Computed values

RPBE run on near-interface C dangling bond with three Si back-bonds at SiO2 on both polar faces of 4H-SiC, in model 3, 0.7 Å into the 4H-SiC from interface 2, the C face, (000-1), of 4H-SiC against SiO2, total charge 0, reaction: C• + H2 → C-H + H (remark: one path at one site in one model; the same calculation in HSE06 missed its lab check) finished: apparent activation energy relative to the separated neutral dangling bond and gas-phase H2 = 0.66 eV, energy of the final state with respect to the neutral dangling bond plus free H2 = 0.58 eV, reaction energy from isolated reactants to isolated products = 0.29 eV
RPBE run on a Si dangling bond (backed by two O and one Ge) near the interface of SiO2 on Ge(001), 1.1 Å into the amorphous SiO2 from interface 2, total charge 0, reaction: Si• + H2 → Si-H + H (remark: one path at one site in one model; the bonds that change differ from those named; the released atom ends up bonded, not free; an end point may not be fully relaxed; the same calculation in HSE06 missed its lab check) finished: apparent activation energy relative to the separated neutral dangling bond and gas-phase H2 = 1.44 eV, energy of the final state with respect to the neutral dangling bond plus free H2 = 0.03 eV
RPBE run on near-interface Ga dangling bond with three N back-bonds at Al2SiO5/GaN(0001), 0.9 Å into the GaN from interface 1, the Ga face, (0001), of GaN against Al2SiO5, total charge 0, reaction: among the atoms of Ga• + H2, a step that breaks H-H and forms Ga-H (remark: one path at one site in one model; a more direct path may be much lower; not checked against measurements) finished: apparent activation energy relative to the separated neutral dangling bond and gas-phase H2 = 2.13 eV
HISS run on N dangling bond (backed by two Si) near the interface of Si3N4 on GaN(1-100), 3.4 Å into the amorphous Si3N4 from interface 2, total charge 0, reaction: N• + H2 → N-H + H (remark: one path at one site in one model; the released atom ends up bonded, not free; more than one step, with one saddle converged; not checked against measurements) finished: apparent activation energy relative to the separated neutral dangling bond and gas-phase H2 = 0.66 eV